ωB97M-V//r2SCAN+rVV10 predicts that the reaction [C6H5O3P]H* + Ru(EtCp)2 → [C6H5O3P]Ru(EtCp)* + EtCpH (Ru(EtCp)2 = bis(ethylcyclopentadienyl)ruthenium) at a full inhibitor layer of phenylphosphonic acid (bound by PhPO3H2 + OH* → PC6H6O3* + H2O; 3.4 per nm²), less one molecule per cell, on a-SiO$_{2}$ with a surface OH coverage of 4.1 per nm² (simulation cell cross-section 1.45 nm²) (remark: not checked against measurements; one patch of a glass that a learned potential made; the slab has a lower form) has a reaction energy from the separated reactants to the adsorbed products of 0.39 eV. transition-state theory on r2SCAN+rVV10 predicts that MoCl5 adsorbed on a full inhibitor layer of diethyl sulfide (bound by Et2S → C2H5S* + C2H5*; 2.2 per nm²), less one molecule per cell, on TiN (100), bare (10 Pa gas pressure, 1.78 nm² cell) (remark: not checked against measurements; its electronic state is in doubt; with estimated vibrations) has a log10(equilibrium coverage) of the molecularly adsorbed species at 400 °C, as a fraction of sites and with reactions neglected of 0.0.